| crystal | symmetry | functional | remark | lowest zone-center optical phonon frequency (negative if imaginary) [cm-1] |
|---|---|---|---|---|
| Mn2Bi | P4/nmm, no. 129 | SevenNet-l3i5 (machine-learned potential) | not the ground state | 71.43 |